Computed values

Compound & Symmetry & Method & Result \\
\hline
Sb$_2$ScAlO$_6$ & R3m & MACE-MPA-0 (machine-learned potential) & atomic volume 13.6 Å3/atom \\
NaC$_2$Se$_2$ & C2/m & HSE & calculated minimum direct energy gap 1.608 eV \\